{"compound": "MgTiIrGa", "space_group": "No. 216", "method": "PBEsol", "elastic constant C44 [GPa]": 116.3, "Poisson's ratio (Hill average)": 0.334}
{"compound": "TaTiCN", "space_group": "No. 187", "method": "PBEsol+SOC", "density of states within about 0.2 eV of the Fermi level [states/eV per atom]": 0.673, "largest spin moment on one atom [μB]": 0.382, "largest orbital moment on one atom, in size [μB]": 0.006}
{"compound": "K2CoF2Br2", "space_group": "No. 12", "system": "+1% (001) biaxial strain", "method": "r²SCAN", "magnetic moment [μB/atom]": 0.4}
{"compound": "ordered Ta0.25Nb1.75Pt", "space_group": "No. 107", "method": "r²SCAN", "density of states within about 0.4 eV of the Fermi level [states/eV per atom]": 0.779, "highest zone-centre vibration of the computed cell [cm⁻¹]": 235.2, "energy of mixing from Nb2Pt and Ta2Pt in the P4/nmm structure [meV/atom]": 5.345}
{"compound": "NiAuAg2", "space_group": "No. 160", "method": "MACE-MPA-0 (machine-learned potential)", "elastic constant C44 [GPa]": 27.37, "Poisson's ratio (Hill average)": 0.363, "longitudinal speed of sound in a polycrystal [km/s]": 3.499, "transverse speed of sound in a polycrystal [km/s]": 1.623, "elastic Debye temperature [K]": 214.4}
{"compound": "SrSnS2", "space_group": "No. 123", "method": "PBEsol", "remark": "without LO-TO splitting", "highest zone-center phonon [cm-1]": 239}
{"compound": "Ba2AuAs", "space_group": "Fm-3m", "method": "PBEsol", "volume [Å³/atom]": 30}
{"compound": "Ti3Sn", "space_group": "No. 221", "system": "+1.6% (001) biaxial strain", "method": "BEEF-vdW", "volume [Å³/atom]": 18}
{"compound": "C49 ZrSi2", "system": "under 6 GPa", "method": "PET-OMat-S (machine-learned potential)", "lowest optical phonon at the zone centre (negative if imaginary) [cm⁻¹]": 162.3}
{"compound": "Cd2Au3Si", "space_group": "No. 166", "method": "SevenNet-0 (machine-learned potential)", "remark": "doubtful: it relaxed to a cell whose proportions differ from the given one's by over 8%", "elastic constant C11 [GPa]": 100.3, "elastic constant C12 [GPa]": 90.67, "elastic constant C13 [GPa]": 89.65, "elastic constant C33 [GPa]": 180.8, "elastic constant C44 [GPa]": 8.77}
{"compound": "ordered In0.25Ga0.75P0.5Sb0.5", "space_group": "No. 160", "system": "+3% shear, axes [11-20] and [1-100]", "method": "PET-OMAD-S (machine-learned potential)", "remark": "without LO-TO splitting", "highest zone-center phonon [cm-1]": 344}
{"compound": "HfPtSi", "space_group": "No. 189", "method": "r²SCAN", "shear modulus (Hill average) [GPa]": 85.96, "Young's modulus (Hill average) [GPa]": 225.8, "energy relative to the Pnma structure [meV/atom]": 58.27, "Poisson's ratio (Hill average)": 0.314, "longitudinal speed of sound in a polycrystal [km/s]": 4.781, "transverse speed of sound in a polycrystal [km/s]": 2.491}